## Au3CuSn4 (P-3m1)
PET-MAD-S 1.6 (machine-learned potential) results
remark: doubtful: the cell and its end members may not have kept one structure
mixing enthalpy with respect to P63/mmc SnCu and P63/mmc SnAu: -11.37 meV per atom